DFT results

Within DFT-PBEsol, InAl2P2As (space group Imm2) (remark: doubtful) is found to have a mean electronic relative permittivity of 9.710 and a long-wavelength refractive index (mean over directions) of 3.116. Within DFT-PBEsol, La2Ni3PdAs4 (space group C222) is found to have a volume of 17 Å³ per atom. Within SevenNet-l3i5 (machine-learned potential), YGaAl3N5 (space group Imm2) (under biaxial strain of +1.5% in the (100) plane, other dimensions fixed) is found to have an energy relative to the unstrained cell of 6.940 meV/atom and a mean in-plane stress, positive in tension of 5.907 GPa. Within DFT-r2SCAN, Cs4Ba3SrAs2Sb2 (space group Fmm2) is found to have a mean electronic relative permittivity of 5.767 and a long-wavelength refractive index (mean over directions) of 2.401. KBeP (space group P-6m2) was studied in QSGW, where its calculated band gap equals 2.5 eV. Within DFT-PBEsol, KCdSbCl6 (space group P312) is found to have an energy of formation of -1.3 eV per atom. Experimentally, unstrained Ga2S3 (Cc) has a band gap of 2.8 eV. monoclinic Ga2S3 (space group Cc) (-1.2% biaxial strain in the (001) plane) was studied in AM05, where its calculated smallest direct gap equals 1.850 eV. Within rev-vdW-DF2, LuRuZn2 (space group I4/mmm) is found to have an energy of formation of -0.3 eV per atom. PtBiTe (space group Pmn2_1) was studied in DFT-PBEsol (remark: without LO-TO splitting), where its top optical phonon equals 165 cm⁻¹. Within PET-MAD-S 1.6 (machine-learned potential), CaMgZn2Cd (space group I-4m2) is found to have an elastic constant C11 of 48.60 GPa, an elastic constant C12 of 51.79 GPa, an elastic constant C13 of 37.33 GPa, an elastic constant C33 of 79.38 GPa and an elastic constant C44 of 30.31 GPa. Ag4Cd2Si2Se7S (space group Pm) was studied in DFT-PBEsol, where its hole mass (harmonic mean over directions) equals 0.315 m_e, its shear modulus (Hill average) equals 15.45 GPa, its Young's modulus (Hill average) equals 42.47 GPa, its highest zone-centre vibration of the computed cell equals 466.9 cm⁻¹, its energy of mixing from Ag2CdSiS4 and Ag2CdSiSe4 in the Pmn21 structure equals -0.640 meV/atom and its Poisson's ratio (Hill average) equals 0.374. SrMgC2O6 (space group R-3) (+2% biaxial strain in the (0001) plane, other dimensions held) was studied in HSE06+BSE, where its binding energy of the lowest direct exciton equals 3.136 eV, its energy of the lowest bright exciton equals 6.337 eV and its refractive index at 589 nm with excitons equals 1.697. Within DFT-PBEsol, Nb2Ag (space group Fmmm) (at the lattice parameters of Nb2Cu) is found to have a mean distance to the nearest neighbour of 2.690 Å and a mean distance from the Ag site to its 12 nearest neighbours of 2.816 Å. TiSi3C4 (space group P-4m2) was studied in DFT-PBEsol (remark: doubtful), where its mean electronic relative permittivity equals 9.882, its mean lattice thermal conductivity at 300 K equals 115.1 W/(m K), its lattice thermal conductivity across the c axis at 300 K equals 145.4 W/(m K), its lattice thermal conductivity along the c axis at 300 K equals 54.39 W/(m K), its mean lattice thermal conductivity at 300 K with a single isotope of each element equals 128.1 W/(m K) and its long-wavelength refractive index (mean over directions) equals 3.144. Au4Ge4BiSb3 (space group P3m1) was studied in rev-vdW-DF2 (remark: doubtful: it includes the strain energy of another functional's geometry), where its energy of mixing from AuGeBi and AuGeSb in the P3m1 structure equals 2.555 meV/atom. MoSiB4 (space group P6/mmm) was studied in OFR2, where its energy of formation equals 0.2 eV per atom. Hf2Zr3NbN6 (space group P-62m) was studied in DFT-r2SCAN, where its resistivity at 300 K equals 24 μΩ cm. Within optB88-vdW, Hf2ScMn3Ge3 (space group Amm2) is found to have a density of states within about 0.4 eV of the Fermi level of 0.759 states/eV per atom, a spin polarisation near the Fermi level of -9.53 % and a largest spin moment on one atom of 2.641 μB. Within HISS+SOC, K3Sc2AlSb3H3 (space group R3) is found to have a calculated smallest direct gap of 2.389 eV. Within DFT-HSE06, V3AgCu (space group I4mm) is found to have a density of states within about 0.2 eV of the Fermi level of 0.608 states/eV per atom. Within r²SCAN+D3(BJ), Hf2SnS4TeSe (space group Cm) (+2.25% shear strain between [100] and [010]) (remark: doubtful) is found to have an energy relative to the unstrained cell of 1.704 meV/atom. Within vdW-DF-C09, Ta2WSi2 (space group P4/mbm) is found to have a density of states within about 0.2 eV of the Fermi level of 0.530 states/eV per atom. Within MACE-MPA-0 (machine-learned potential), RbGaH4 (space group F-43m) is found to have a volume of 18 Å³ per atom. Within DFT-r2SCAN, AlB4N5 (space group I-4) (pressurized to 6 GPa) is found to have a lowest optical phonon at the zone centre (negative if imaginary) of 470.1 cm⁻¹, a mean lattice thermal conductivity at 300 K of 198.1 W/(m K), a lattice thermal conductivity across the c axis at 300 K of 198.6 W/(m K), a lattice thermal conductivity along the c axis at 300 K of 197.0 W/(m K) and a mean lattice thermal conductivity at 300 K with a single isotope of each element of 215.4 W/(m K). Within DFT-PBEsol, CsCuF5 (space group Immm) is found to have a lowest optical phonon at the zone centre (negative if imaginary) of 54.75 cm⁻¹. Na4Ag2PSb (space group Amm2) was studied in r²SCAN+SOC, where its hole mass (harmonic mean over directions) equals 0.499 m_e. Within DFT-PBEsol, BaSrBiTaO6 (space group R3) is found to have a shear modulus (Hill average) of 48.38 GPa, a Young's modulus (Hill average) of 128.2 GPa, a highest zone-centre vibration of the computed cell of 753.6 cm⁻¹, an energy of mixing from Ba2BiTaO6 and Sr2BiTaO6 in the R-3 structure of 3.189 meV/atom, a Poisson's ratio (Hill average) of 0.325 and a longitudinal speed of sound in a polycrystal of 4.898 km/s. La2AgMg (space group Amm2) was studied in vdW-DF (remark: doubtful: it relaxed to a cell whose proportions differ from the given one's by over 8%), where its bulk modulus equals 34 GPa. Within HSE03, CsLaIn2I6 (space group R3) is found to have a calculated smallest direct gap of 2.905 eV. Within SevenNet-l3i5 (machine-learned potential), LaScPt2Ge2 (space group P-3m1) is found to have a bulk modulus of 107 GPa. Y3Sc2Ga2N7 (space group R-3m) was studied in DFT-r2SCAN (remark: without LO-TO splitting), where its top optical phonon equals 636 cm⁻¹. Sc2ZnAl (space group P4/mmm) (biaxial ε∥ = +3%, (110) plane) was studied in DFT-PBEsol, where its lowest optical phonon at the zone centre (negative if imaginary) equals 138.9 cm⁻¹.